DFT results

- RaBaCu4As4 (P4/nmm): DFT-r2SCAN ΔHf -0.58 eV per atom